## boralsilite (Al16Si2B6O37)
r2SCAN results
number of electrons in occupied 3p states per Al atom: 0.7
occupied Al 3p band centre relative to the VBM: -4.61 eV
number of electrons in occupied 3p states per Si atom: 0.9
occupied Si 3p band centre relative to the VBM: -5.75 eV
number of electrons in occupied 2p states per B atom: 1.0
occupied B 2p band centre relative to the VBM: -5.41 eV

## orthorhombic Sn4HfSc in Amm2
r2SCAN results
elastic constant C11: 149 GPa
elastic constant C12: 75.0 GPa
elastic constant C13: 47.2 GPa
elastic constant C22: 132 GPa
elastic constant C23: 46.4 GPa
elastic constant C33: 113 GPa

## YScN2 in P4/mmm
r2SCAN results
NN Sc–N separation: 2.35 angstrom
NN Y–N separation: 2.35 angstrom

## orthorhombic ZnZr2 in Cmcm
r2SCAN results
number of electrons in occupied 4d states per Zr atom: 3.3
barycentre of the filled part of the Zr 4d band referenced to the Fermi energy: -1.41 eV
number of electrons in occupied 3d states per Zn atom: 9.9
barycentre of the filled part of the Zn 3d band referenced to the Fermi energy: -7.03 eV